Relaxed structures from a DFT study of Mo on Si's site near the interface of amorphous SiO2 on monolayer MoS2

They can include metastable forms and reference structures, such as a clean host or a free molecule. Learned potentials proposed many of the starting structures, and made any amorphous part.

A periodic cell (H8Mo17O86S32Si40, net moment 2 μB), relaxed in r2SCAN+rVV10:
183
Lattice="12.6898 0 0 0 10.9897 0 0 0 22.2049" pbc="T T T"
S 0.655 0.085 1.535
S 3.83 0.089 1.531
S 7.003 0.089 1.539
S 10.175 0.081 1.537
S 2.246 2.843 1.53
S 5.424 2.837 1.535
S 8.594 2.832 1.538
S 11.764 2.837 1.531
S 0.662 5.589 1.541
S 3.833 5.579 1.54
S 7.006 5.576 1.547
S 10.186 5.582 1.548
S 5.423 8.328 1.541
S 11.755 8.325 1.549
S 2.253 8.326 1.568
S 8.598 8.344 1.554
Mo 0.664 1.919 3.086
Mo 3.833 1.923 3.083
Mo 7.007 1.919 3.096
Mo 10.18 1.915 3.092
Mo 2.248 4.668 3.098
Mo 5.417 4.663 3.098
Mo 8.599 4.66 3.098
Mo 11.767 4.669 3.094
Mo 0.656 7.413 3.106
Mo 3.839 7.404 3.1
Mo 7.016 7.413 3.095
Mo 10.175 7.413 3.107
Mo 2.246 10.172 3.096
Mo 5.415 10.168 3.093
Mo 8.585 10.162 3.101
Mo 11.762 10.161 3.098
S 3.828 0.104 4.643
S 10.166 0.082 4.64
S 2.249 2.832 4.646
S 11.773 2.839 4.628
S 5.427 8.323 4.635
S 0.659 0.095 4.653
S 6.996 0.091 4.657
S 5.417 2.832 4.651
S 8.597 2.828 4.656
S 0.658 5.58 4.661
S 3.834 5.576 4.658
S 7.01 5.578 4.652
S 10.176 5.574 4.656
S 2.25 8.335 4.656
S 8.587 8.33 4.664
S 11.761 8.332 4.663
H 4.883 9.01 6.78
O 11.216 1.285 7.103
H 11.965 6.67 7.206
O 4.715 9.786 7.327
H 10.842 0.482 7.485
O 11.088 3.903 7.617
O 11.161 6.6 7.732
H 10.365 8.441 7.696
O 9.824 9.242 7.785
O 0.729 2.632 7.863
Si 11.785 2.494 8.004
O 7.3 9.881 8.055
Si 5.76 10.126 8.506
Si 10.955 5.212 8.573
O 3.206 2.039 8.822
Si 8.532 9.092 8.755
O 5.474 0.665 8.932
O 8.17 7.541 9.018
Si 1.648 2.24 9.155
O 9.458 5.268 9.166
O 5.543 3.191 9.463
O 6.759 5.396 9.455
Si 4.64 1.87 9.582
O 11.482 2.192 9.588
O 1.001 0.844 9.743
O 12.113 5.066 9.692
Si 8.182 6.103 9.728
O 5.546 9.167 9.791
O 8.811 9.763 10.2
O 1.442 3.399 10.286
Si 5.654 4.568 10.292
O 4.218 5.286 10.255
Si 12.22 1.02 10.435
O 1.751 6.006 10.376
O 11.256 10.709 10.434
Si 0.706 4.8 10.627
O 3.596 7.753 10.801
Si 4.562 8.991 11.046
O 9.185 1.217 11.141
Si 3.196 6.232 11.051
Si 9.767 10.679 11.093
O 4.391 1.716 11.178
O 3.589 10.27 11.227
O 8.276 6.108 11.339
O 5.978 4.415 11.887
O 12.51 1.446 11.971
O 10.706 5.932 11.97
Si 3.799 0.585 12.165
O 9.228 3.677 12.167
O 0.325 4.891 12.212
Si 9.259 5.308 12.335
O 7.049 2.165 12.379
Si 8.676 2.165 12.357
O 5.497 8.807 12.363
O 0.813 10.034 12.51
O 9.804 10.117 12.622
O 3.168 5.934 12.656
O 12.672 7.523 12.733
O 2.397 1.123 12.754
Si 0.867 0.63 12.896
Si 12.048 6.029 12.857
Si 6.161 3.331 13.07
O 4.832 0.144 13.335
Si 0.783 8.719 13.454
Si 5.827 9.867 13.548
O 7.351 10.372 13.524
O 9.116 1.384 13.729
O 4.76 2.836 13.733
O 2.313 8.216 13.713
O 8.891 5.693 13.847
Si 8.894 10.755 13.822
Si 2.87 6.722 14.039
O 0.373 0.824 14.415
O 7.015 3.88 14.352
O 11.659 5.8 14.412
O 1.709 6.004 14.937
O 4.253 6.82 14.892
O 0.113 9.206 14.868
O 5.56 9.148 14.96
Si 4.175 2.873 15.251
O 2.892 3.816 15.267
Mo 10.015 6.035 15.338
O 9.341 10.191 15.253
O 8.938 7.594 15.642
Si 0.33 10.665 15.556
O 3.728 1.411 15.772
Si 4.886 7.972 15.834
Si 6.886 3.65 15.951
Si 1.875 4.805 16.019
O 5.301 3.489 16.253
O 1.76 10.682 16.301
O 7.642 2.285 16.419
Si 9.097 9.034 16.351
O 0.565 3.931 16.472
O 11.869 0.085 16.571
O 10.138 4.758 16.719
O 3.704 8.63 16.727
O 7.554 4.856 16.827
Si 2.754 0.808 16.912
O 6.014 7.43 16.883
O 7.75 9.389 17.219
O 10.406 8.897 17.286
O 2.495 5.411 17.396
O 9.67 1.067 17.543
O 1.912 1.983 17.629
Si 8.337 1.91 17.848
Si 0.655 2.997 17.825
Si 8.892 4.71 17.775
Si 11.213 0.77 17.869
O 3.649 0.023 18.001
Si 6.661 8.439 17.993
Si 3.827 9.408 18.145
O 12.015 2.15 18.18
H 6.802 0.427 18.568
O 8.788 3.309 18.564
O 12.625 8.452 18.64
O 5.388 9.242 18.637
Si 11.116 9.046 18.734
O 9.152 5.926 18.775
O 7.32 1.182 18.861
O 1.025 3.995 19.048
Si 2.114 5.213 18.977
O 2.653 8.834 19.09
O 11.245 10.645 19.063
O 7.459 7.778 19.223
O 1.472 6.552 19.58
Si 1.248 8.15 19.563
H 3.932 4.104 19.672
O 10.127 8.231 19.741
Si 8.878 7.186 19.751
O 3.435 4.903 19.858
O 0.83 8.734 21.005
O 8.734 6.703 21.277
H 7.96 6.193 21.535
H 1.461 8.669 21.733

A periodic cell (H8Mo17O86S32Si40, charge -1, net moment 1 μB), relaxed in r2SCAN+rVV10:
183
Lattice="12.6898 0 0 0 10.9897 0 0 0 22.2049" pbc="T T T"
S 0.606 0.104 1.495
S 3.785 0.108 1.485
S 6.963 0.107 1.497
S 10.131 0.101 1.504
S 2.199 2.86 1.488
S 5.383 2.852 1.49
S 8.554 2.851 1.501
S 11.718 2.856 1.497
S 0.614 5.606 1.506
S 3.787 5.592 1.492
S 6.97 5.596 1.508
S 10.148 5.598 1.521
S 2.204 8.345 1.528
S 5.382 8.346 1.502
S 11.706 8.344 1.518
S 8.556 8.364 1.522
Mo 0.618 1.935 3.043
Mo 3.788 1.941 3.034
Mo 5.374 4.678 3.047
Mo 2.198 10.193 3.049
Mo 5.371 10.191 3.045
Mo 6.961 1.936 3.051
Mo 10.135 1.933 3.055
Mo 2.203 4.684 3.053
Mo 8.558 4.677 3.06
Mo 11.723 4.684 3.06
Mo 0.608 7.43 3.067
Mo 3.791 7.419 3.05
Mo 6.973 7.431 3.055
Mo 10.127 7.429 3.072
Mo 8.539 10.182 3.062
Mo 11.717 10.182 3.061
S 0.62 0.112 4.607
S 3.782 0.124 4.589
S 6.95 0.112 4.61
S 10.121 0.101 4.599
S 2.207 2.849 4.596
S 8.55 2.845 4.612
S 5.371 2.85 4.599
S 11.732 2.853 4.588
S 0.618 5.598 4.62
S 3.793 5.593 4.603
S 6.963 5.593 4.604
S 10.134 5.59 4.617
S 5.377 8.345 4.585
S 8.541 8.35 4.624
S 2.209 8.355 4.604
S 11.717 8.351 4.623
H 4.957 9.197 6.61
H 11.767 6.543 6.956
O 11.258 1.246 7.095
O 4.741 9.846 7.294
H 10.827 0.456 7.441
O 11.093 3.871 7.621
O 11.163 6.566 7.708
H 10.377 8.454 7.668
O 9.846 9.252 7.819
O 0.744 2.613 7.867
Si 11.798 2.463 7.989
O 7.311 9.872 8.088
Si 5.762 10.119 8.498
Si 10.967 5.19 8.559
O 3.222 2.015 8.84
Si 8.547 9.079 8.769
O 5.498 0.641 9.01
O 8.191 7.526 9.028
Si 1.66 2.219 9.153
O 9.483 5.248 9.196
O 5.543 3.186 9.489
O 6.782 5.377 9.473
Si 4.649 1.858 9.611
O 11.493 2.165 9.581
O 1.017 0.822 9.748
O 12.12 5.053 9.689
Si 8.204 6.088 9.735
O 5.493 9.116 9.745
O 8.818 9.74 10.226
O 1.451 3.379 10.287
Si 5.669 4.564 10.311
O 4.246 5.307 10.283
Si 12.232 0.998 10.428
O 1.764 5.984 10.384
O 11.269 10.686 10.444
Si 0.712 4.781 10.619
O 3.569 7.755 10.875
Si 4.559 8.988 11.038
O 9.201 1.202 11.147
Si 3.196 6.221 11.079
Si 9.781 10.663 11.101
O 4.385 1.731 11.211
O 3.602 10.278 11.232
O 8.289 6.104 11.351
O 5.992 4.408 11.908
O 12.521 1.424 11.967
O 10.72 5.928 11.976
Si 3.805 0.583 12.184
O 9.244 3.668 12.165
O 0.332 4.87 12.208
Si 9.275 5.3 12.339
O 5.534 8.827 12.332
O 7.064 2.155 12.381
Si 8.692 2.157 12.357
O 0.832 10.012 12.525
O 9.823 10.112 12.636
O 3.151 5.898 12.68
O 0.006 7.504 12.746
O 2.401 1.105 12.785
Si 0.868 0.611 12.902
Si 12.066 6.011 12.857
Si 6.182 3.319 13.085
O 4.841 0.136 13.35
Si 0.802 8.7 13.472
Si 5.848 9.864 13.54
O 7.369 10.38 13.532
O 9.134 1.385 13.734
O 2.328 8.191 13.741
O 4.786 2.831 13.765
Si 8.913 10.756 13.83
O 8.915 5.676 13.855
Si 2.883 6.696 14.064
O 0.35 0.806 14.413
O 7.056 3.857 14.358
O 11.683 5.779 14.414
O 4.287 6.793 14.883
O 5.586 9.12 14.939
O 0.128 9.191 14.882
O 1.741 5.991 14.997
Si 4.218 2.873 15.291
O 2.928 3.806 15.319
Mo 10.04 6.022 15.343
O 9.357 10.194 15.262
O 8.977 7.592 15.641
Si 0.359 10.655 15.563
O 3.792 1.41 15.821
Si 4.917 7.948 15.822
Si 6.934 3.643 15.961
Si 1.92 4.796 16.083
O 1.817 10.675 16.248
O 5.351 3.505 16.268
O 7.676 2.272 16.433
Si 9.116 9.031 16.357
O 0.608 3.927 16.532
O 11.935 0.076 16.616
O 10.193 4.742 16.717
O 3.732 8.602 16.711
O 7.621 4.851 16.816
Si 2.789 0.784 16.926
O 6.047 7.407 16.866
O 7.76 9.375 17.214
O 10.42 8.911 17.296
O 9.718 1.064 17.537
O 2.547 5.399 17.458
O 1.922 1.937 17.641
Si 8.95 4.7 17.778
Si 11.252 0.763 17.901
Si 8.383 1.899 17.859
Si 0.697 2.976 17.876
Si 6.683 8.411 17.99
O 3.653 10.961 18.016
Si 3.84 9.357 18.145
O 12.044 2.144 18.223
H 6.822 0.439 18.586
O 8.839 3.3 18.565
O 12.64 8.447 18.616
O 5.401 9.194 18.636
Si 11.133 9.04 18.745
O 9.211 5.925 18.76
O 7.385 1.16 18.878
Si 2.144 5.205 19.034
O 1.082 3.961 19.101
O 2.669 8.754 19.07
O 11.262 10.636 19.088
O 7.487 7.748 19.208
O 1.415 6.521 19.606
Si 1.242 8.128 19.566
O 10.147 8.218 19.744
O 3.514 4.895 19.826
Si 8.904 7.164 19.757
H 3.52 4.916 20.788
O 0.821 8.763 20.977
O 8.758 6.667 21.266
H 7.962 6.23 21.59
H 1.392 8.665 21.755

A periodic cell (H8Mo17O86S32Si40, charge -2), relaxed in r2SCAN+rVV10:
183
Lattice="12.6898 0 0 0 10.9897 0 0 0 22.2049" pbc="T T T"
S 0.56 0.068 1.526
S 3.733 0.071 1.523
S 6.906 0.07 1.528
S 10.079 0.062 1.525
S 2.15 2.83 1.526
S 5.329 2.823 1.528
S 8.499 2.817 1.53
S 11.669 2.821 1.526
S 0.567 5.57 1.544
S 3.739 5.564 1.544
S 6.913 5.561 1.544
S 10.094 5.56 1.549
S 5.326 8.307 1.546
S 8.5 8.314 1.544
S 11.66 8.302 1.546
S 2.164 8.301 1.579
Mo 0.568 1.899 3.076
Mo 3.736 1.907 3.072
Mo 6.911 1.9 3.083
Mo 10.083 1.895 3.079
Mo 2.154 4.65 3.097
Mo 5.323 4.645 3.093
Mo 8.505 4.641 3.092
Mo 11.67 4.649 3.093
Mo 0.557 7.394 3.105
Mo 3.745 7.383 3.107
Mo 6.92 7.395 3.094
Mo 10.077 7.391 3.1
Mo 8.488 10.14 3.083
Mo 11.666 10.144 3.085
Mo 2.145 10.156 3.087
Mo 5.319 10.153 3.083
S 0.561 0.076 4.64
S 3.727 0.09 4.622
S 6.906 0.074 4.639
S 10.068 0.06 4.62
S 2.154 2.811 4.634
S 5.323 2.81 4.638
S 8.502 2.807 4.641
S 11.676 2.813 4.615
S 6.917 5.558 4.644
S 10.08 5.555 4.649
S 5.332 8.316 4.639
S 0.562 5.561 4.658
S 3.742 5.554 4.656
S 2.153 8.322 4.651
S 8.494 8.315 4.652
S 11.662 8.319 4.652
H 4.876 9.357 6.666
H 11.953 6.565 6.991
O 11.066 1.25 7.116
O 4.713 10.047 7.322
H 10.791 0.401 7.48
O 11.124 3.853 7.609
O 11.27 6.555 7.671
H 10.314 8.394 7.732
O 0.697 2.448 7.834
O 9.779 9.19 7.881
Si 11.747 2.412 7.996
O 7.246 9.824 8.129
Si 11.076 5.186 8.54
Si 5.725 10.177 8.565
O 3.17 1.801 8.815
Si 8.475 9.035 8.834
Si 1.613 2.054 9.125
O 8.134 7.481 9.113
O 5.55 0.69 9.155
O 9.621 5.307 9.205
O 5.29 3.279 9.457
O 6.996 5.148 9.463
O 11.462 2.13 9.589
O 12.265 5.009 9.611
O 0.924 0.694 9.746
Si 4.565 1.863 9.661
O 5.363 9.125 9.741
Si 8.305 6.031 9.798
O 1.476 3.237 10.232
O 4.528 5.7 10.173
O 1.948 5.809 10.227
Si 5.706 4.612 10.263
O 8.708 9.752 10.265
Si 12.153 0.931 10.439
O 11.161 10.643 10.441
Si 0.834 4.69 10.556
O 3.33 7.884 10.845
Si 3.276 6.293 10.982
Si 4.406 9.046 11.027
Si 9.69 10.66 11.143
O 9.167 1.219 11.194
O 3.512 10.378 11.192
O 4.26 1.81 11.261
O 8.379 6.066 11.405
O 5.907 4.419 11.863
O 10.851 5.769 11.918
O 12.435 1.337 11.977
O 0.513 4.809 12.133
Si 3.692 0.632 12.214
O 9.247 3.673 12.302
O 5.361 8.843 12.329
O 7.044 2.21 12.403
Si 8.674 2.174 12.424
Si 9.385 5.317 12.447
O 3.269 5.909 12.568
O 0.723 9.905 12.577
O 9.726 10.089 12.665
O 2.268 1.058 12.837
Si 0.744 0.512 12.943
Si 12.134 5.761 12.918
O 12.65 7.334 12.971
Si 6.184 3.404 13.08
O 4.734 0.159 13.359
Si 0.78 8.59 13.547
Si 5.726 9.872 13.537
O 7.251 10.371 13.481
O 2.345 8.139 13.683
O 9.054 1.343 13.776
O 4.829 2.893 13.817
O 9.169 5.851 13.925
Si 8.792 10.723 13.853
Si 2.92 6.647 13.97
O 7.067 4.07 14.276
O 11.712 5.192 14.338
O 0.183 0.713 14.439
O 1.761 5.87 14.815
O 4.278 6.752 14.859
O 5.475 9.127 14.937
O 0.249 9.129 14.994
O 9.17 10.159 15.29
Si 4.358 2.938 15.374
O 3.022 3.795 15.465
Mo 10.385 6.256 15.461
Si 0.481 10.612 15.605
Si 4.855 7.921 15.819
O 4.054 1.459 15.937
Si 7.073 3.835 15.89
O 8.929 7.569 15.912
Si 1.907 4.808 16.029
O 2.038 10.773 15.996
O 7.911 2.48 16.244
O 5.511 3.617 16.287
O 11.647 6.931 16.357
O 0.663 3.879 16.533
Si 8.977 9.056 16.465
O 3.652 8.527 16.722
O 7.695 5.02 16.782
Si 2.936 0.786 16.884
O 5.987 7.395 16.856
O 12.279 10.959 16.868
O 9.992 1.178 17.271
O 7.6 9.43 17.307
Si 9.26 5.139 17.352
O 2.439 5.59 17.354
O 10.254 9.21 17.429
O 2.042 1.906 17.615
Si 8.824 2.249 17.577
Si 11.404 0.794 17.94
Si 0.84 2.961 17.883
O 9.53 3.643 17.98
Si 6.59 8.366 18.029
O 3.664 10.886 18.009
Si 3.757 9.277 18.16
O 12.213 2.148 18.322
H 7.507 0.879 18.744
O 9.397 6.099 18.654
O 5.266 9.024 18.733
O 7.901 1.752 18.819
O 12.484 8.554 18.751
Si 2.142 5.352 18.944
Si 10.997 9.191 18.851
O 1.303 3.959 19.073
O 2.521 8.774 19.056
O 7.423 7.662 19.21
O 11.186 10.786 19.212
H 4.245 4.751 19.421
O 1.273 6.544 19.575
Si 1.112 8.155 19.599
Si 8.901 7.191 19.718
O 3.542 5.31 19.76
O 10.006 8.386 19.86
O 0.805 8.728 21.071
O 8.753 6.582 21.203
H 7.973 6.067 21.425
H 1.444 8.582 21.783

A periodic cell (H8Mo17O86S32Si40, charge -1, net moment 1 μB), relaxed in r2SCAN+rVV10:
183
Lattice="12.6898 0 0 0 10.9897 0 0 0 22.2049" pbc="T T T"
S 10.116 0.048 1.516
S 0.599 0.053 1.518
S 3.771 0.057 1.516
S 6.942 0.056 1.522
S 2.187 2.814 1.517
S 5.366 2.809 1.522
S 8.535 2.802 1.523
S 11.706 2.806 1.517
S 6.947 5.546 1.537
S 10.127 5.547 1.536
S 0.604 5.557 1.531
S 3.777 5.551 1.536
S 5.362 8.293 1.535
S 8.536 8.3 1.532
S 11.699 8.288 1.533
S 2.204 8.287 1.57
Mo 0.605 1.886 3.071
Mo 3.775 1.893 3.068
Mo 6.949 1.887 3.08
Mo 10.121 1.881 3.075
Mo 2.19 4.636 3.089
Mo 5.361 4.632 3.091
Mo 8.54 4.628 3.087
Mo 11.708 4.635 3.085
Mo 0.597 7.38 3.097
Mo 3.784 7.373 3.102
Mo 6.957 7.381 3.087
Mo 10.116 7.379 3.092
Mo 2.186 10.14 3.083
Mo 5.356 10.136 3.081
Mo 8.528 10.125 3.079
Mo 11.703 10.127 3.078
S 10.107 0.045 4.62
S 0.597 0.062 4.638
S 3.765 0.076 4.624
S 6.943 0.057 4.639
S 2.19 2.798 4.633
S 5.36 2.796 4.639
S 8.54 2.793 4.641
S 11.712 2.802 4.614
S 6.954 5.546 4.644
S 10.118 5.543 4.646
S 2.19 8.306 4.65
S 5.37 8.3 4.638
S 8.532 8.3 4.649
S 11.7 8.303 4.648
S 0.599 5.546 4.652
S 3.776 5.541 4.654
H 4.793 9.262 6.766
O 11.091 1.255 7.095
H 12.111 6.666 7.244
O 4.697 10.047 7.316
H 10.752 0.444 7.493
O 11.118 3.862 7.598
O 11.269 6.564 7.699
O 0.696 2.467 7.832
H 10.307 8.409 7.768
O 9.746 9.195 7.854
Si 11.746 2.425 7.997
O 7.222 9.817 8.117
Si 11.059 5.183 8.557
Si 5.706 10.177 8.572
O 3.162 1.807 8.812
Si 8.456 9.042 8.834
O 5.536 0.695 9.139
Si 1.605 2.058 9.129
O 8.134 7.487 9.115
O 9.59 5.298 9.181
O 5.286 3.279 9.453
O 6.967 5.168 9.458
O 11.447 2.129 9.579
O 12.248 4.991 9.619
O 0.907 0.697 9.731
Si 4.556 1.867 9.663
O 5.343 9.12 9.738
Si 8.286 6.032 9.798
O 1.467 3.236 10.24
O 4.496 5.689 10.167
O 1.921 5.814 10.228
Si 5.687 4.616 10.265
O 8.689 9.774 10.254
Si 12.139 0.93 10.435
O 11.143 10.646 10.432
Si 0.821 4.686 10.571
O 3.313 7.884 10.84
Si 3.254 6.293 10.985
Si 4.388 9.045 11.031
Si 9.675 10.669 11.143
O 9.161 1.23 11.2
O 3.5 10.382 11.187
O 4.252 1.81 11.26
O 8.37 6.058 11.402
O 5.894 4.424 11.861
O 10.842 5.771 11.919
O 12.424 1.339 11.969
O 0.5 4.806 12.144
Si 3.679 0.633 12.215
O 9.243 3.676 12.323
O 5.347 8.843 12.327
O 7.037 2.221 12.411
Si 8.665 2.178 12.437
Si 9.377 5.32 12.452
O 3.25 5.911 12.569
O 0.71 9.909 12.575
O 9.709 10.087 12.659
O 2.255 1.063 12.832
Si 0.731 0.516 12.942
Si 12.122 5.768 12.924
O 12.639 7.338 12.972
Si 6.172 3.414 13.083
O 4.718 0.157 13.361
Si 0.768 8.596 13.547
Si 5.712 9.871 13.538
O 7.236 10.371 13.479
O 2.333 8.144 13.682
O 9.044 1.338 13.784
O 4.818 2.897 13.818
O 9.161 5.873 13.926
Si 8.777 10.718 13.852
Si 2.903 6.65 13.972
O 7.05 4.089 14.279
O 11.696 5.202 14.344
O 0.166 0.719 14.437
O 1.742 5.877 14.816
O 4.26 6.751 14.862
O 5.463 9.123 14.937
O 0.236 9.134 14.993
O 9.157 10.141 15.285
Si 4.34 2.943 15.373
O 3 3.794 15.458
Mo 10.378 6.272 15.458
Si 0.463 10.618 15.604
Si 4.837 7.922 15.818
O 4.042 1.465 15.94
Si 7.05 3.848 15.892
O 8.909 7.556 15.944
Si 1.891 4.811 16.025
O 2.019 10.783 15.998
O 7.894 2.495 16.243
O 5.489 3.629 16.288
O 11.631 6.952 16.364
O 0.643 3.889 16.537
Si 8.955 9.053 16.47
O 3.634 8.534 16.72
O 7.673 5.031 16.791
Si 2.919 0.795 16.884
O 5.964 7.396 16.864
O 12.259 10.958 16.87
O 9.974 1.187 17.268
O 7.577 9.435 17.308
Si 9.233 5.152 17.356
O 2.43 5.589 17.352
O 10.227 9.213 17.443
O 2.027 1.917 17.618
Si 8.811 2.263 17.571
Si 11.386 0.802 17.936
Si 0.823 2.968 17.883
O 9.527 3.657 17.968
Si 6.566 8.373 18.03
O 3.643 10.894 18.013
Si 3.738 9.286 18.154
O 12.196 2.154 18.323
H 7.448 0.934 18.726
O 9.379 6.109 18.66
O 5.243 9.028 18.739
O 7.893 1.781 18.824
O 12.45 8.555 18.782
Si 2.126 5.354 18.939
Si 10.969 9.206 18.862
O 1.281 3.966 19.078
O 2.5 8.78 19.054
O 7.403 7.673 19.216
O 11.166 10.8 19.216
H 4.258 4.841 19.342
O 1.255 6.545 19.577
Si 1.096 8.155 19.595
Si 8.882 7.208 19.715
O 3.529 5.306 19.757
O 9.976 8.408 19.882
O 0.821 8.721 21.086
O 8.731 6.583 21.204
H 8.064 5.9 21.314
H 1.537 8.632 21.726

A periodic cell (H8Mo17O86S32Si40), relaxed in r2SCAN+rVV10:
183
Lattice="12.6898 0 0 0 10.9897 0 0 0 22.2049" pbc="T T T"
S 0.519 0.172 1.545
S 3.696 0.18 1.545
S 2.111 2.936 1.542
S 11.626 2.93 1.544
S 6.867 0.18 1.559
S 10.035 0.171 1.553
S 5.289 2.931 1.552
S 8.456 2.926 1.556
S 0.524 5.68 1.559
S 3.698 5.672 1.559
S 6.87 5.67 1.571
S 10.049 5.674 1.571
S 2.121 8.414 1.591
S 5.288 8.418 1.564
S 8.46 8.441 1.585
S 11.618 8.414 1.566
Mo 0.529 2.008 3.094
Mo 3.697 2.016 3.097
Mo 6.87 2.012 3.114
Mo 10.043 2.006 3.106
Mo 2.112 4.759 3.113
Mo 5.281 4.755 3.118
Mo 8.462 4.752 3.119
Mo 11.631 4.758 3.113
Mo 0.519 7.504 3.125
Mo 3.703 7.495 3.122
Mo 6.879 7.506 3.121
Mo 10.039 7.505 3.13
Mo 2.11 10.263 3.109
Mo 5.278 10.26 3.112
Mo 8.447 10.256 3.124
Mo 11.626 10.252 3.113
S 11.639 2.922 4.637
S 0.526 0.185 4.663
S 3.687 0.198 4.656
S 6.857 0.186 4.678
S 10.03 0.174 4.655
S 2.112 2.921 4.657
S 5.278 2.923 4.669
S 8.462 2.919 4.673
S 0.524 5.669 4.678
S 3.696 5.665 4.678
S 6.873 5.668 4.675
S 10.041 5.664 4.678
S 2.113 8.429 4.674
S 5.288 8.418 4.66
S 8.451 8.423 4.688
S 11.626 8.427 4.682
H 4.713 9.226 6.735
O 11.245 1.217 7.072
H 12.097 6.626 7.183
O 4.625 9.975 7.337
H 10.817 0.438 7.449
O 11.157 3.843 7.571
H 10.343 8.482 7.624
O 11.284 6.551 7.694
O 9.776 9.26 7.731
O 0.768 2.522 7.84
Si 11.82 2.422 7.972
O 7.214 9.796 8.007
Si 11.052 5.16 8.518
Si 5.708 10.115 8.521
Si 8.485 9.066 8.698
O 3.23 1.886 8.827
O 8.201 7.499 8.969
O 5.548 0.622 9.11
Si 1.668 2.105 9.135
O 9.551 5.244 9.094
O 6.874 5.273 9.385
O 5.487 3.175 9.486
O 11.496 2.128 9.553
O 12.192 4.968 9.647
Si 8.26 6.047 9.648
O 0.982 0.726 9.72
Si 4.636 1.828 9.653
O 5.428 9.059 9.718
O 8.726 9.788 10.126
O 4.371 5.431 10.19
O 1.487 3.269 10.265
Si 5.719 4.565 10.264
O 1.831 5.876 10.299
Si 12.197 0.929 10.396
O 11.2 10.642 10.374
Si 0.779 4.688 10.582
O 3.46 7.78 10.863
Si 3.236 6.209 11.008
Si 4.49 8.985 11.02
Si 9.713 10.651 11.04
O 9.193 1.211 11.139
O 4.325 1.755 11.249
O 3.571 10.303 11.191
O 8.357 6.06 11.261
O 12.465 1.328 11.941
O 6.029 4.428 11.864
O 10.81 5.817 11.879
Si 3.741 0.579 12.191
O 0.419 4.788 12.171
O 9.284 3.655 12.258
Si 9.336 5.291 12.272
O 5.464 8.823 12.311
Si 8.723 2.133 12.395
O 7.101 2.193 12.438
O 0.793 9.914 12.527
O 9.725 10.033 12.545
O 3.216 5.817 12.592
O 2.32 1.049 12.796
Si 12.11 5.879 12.833
O 0.001 7.387 12.837
Si 0.793 0.519 12.899
Si 6.254 3.407 13.097
O 4.772 0.127 13.356
Si 0.834 8.605 13.484
Si 5.774 9.851 13.531
O 7.297 10.362 13.522
O 9.154 1.286 13.727
O 9.027 5.906 13.732
O 2.37 8.095 13.662
O 4.893 2.903 13.823
Si 8.864 10.664 13.781
Si 2.91 6.595 13.977
O 7.145 4.043 14.322
O 11.603 5.481 14.333
O 0.223 0.695 14.397
O 4.288 6.696 14.834
O 1.744 5.857 14.859
O 0.267 9.092 14.936
O 5.499 9.083 14.916
O 9.315 10.008 15.171
Mo 10.069 6.021 15.264
Si 4.404 2.921 15.374
O 3.079 3.798 15.454
Si 0.516 10.578 15.548
Si 4.875 7.87 15.777
O 4.072 1.444 15.925
Si 7.127 3.746 15.925
O 8.964 7.428 15.893
O 2.071 10.729 15.945
Si 1.95 4.769 16.049
O 7.922 2.362 16.242
O 5.559 3.578 16.308
Si 9.083 8.97 16.381
O 0.685 3.837 16.498
O 3.684 8.463 16.701
O 6.043 7.337 16.781
O 12.299 10.894 16.808
Si 2.951 0.745 16.851
O 7.804 4.88 16.882
O 10.402 5.19 16.91
O 9.98 1.036 17.233
O 7.701 9.357 17.195
O 10.381 8.996 17.32
O 2.463 5.519 17.395
O 2.027 1.847 17.581
Si 8.668 1.894 17.615
Si 0.822 2.898 17.844
Si 9.134 4.751 17.847
Si 11.414 0.699 17.887
Si 6.651 8.32 17.933
O 3.669 10.838 17.976
Si 3.811 9.235 18.124
H 7.419 0.202 18.292
O 12.177 2.085 18.25
O 9.166 3.234 18.391
O 7.678 1.081 18.592
O 5.356 9.023 18.633
O 12.582 8.421 18.663
Si 11.089 9.046 18.77
Si 2.161 5.239 18.981
O 1.251 3.885 19.056
O 9.203 5.732 19.102
O 7.504 7.627 19.094
O 2.618 8.692 19.06
O 11.217 10.644 19.129
H 4.153 4.397 19.568
O 1.362 6.472 19.628
Si 1.196 8.081 19.578
O 3.541 5.094 19.813
Si 8.873 7.142 19.815
O 10.102 8.205 19.753
O 0.814 8.713 21.008
O 8.597 6.894 21.378
H 7.864 6.32 21.624
H 1.443 8.646 21.739
